According to rev-vdW-DF2//r2SCAN+rVV10, NO on dried a-SiO₂, free OH density 1.4 × 10¹⁴ cm⁻², with strained, exposed Si (coverage 0.69 × 10¹⁴ cm⁻², molecular state) (remark: the same calculation in r2SCAN+rVV10 missed its lab check; one small patch, and a learned potential made the glass; the surface is metastable, as it has a lower form) has an adsorption energy (negative if bound) of -0.22 eV.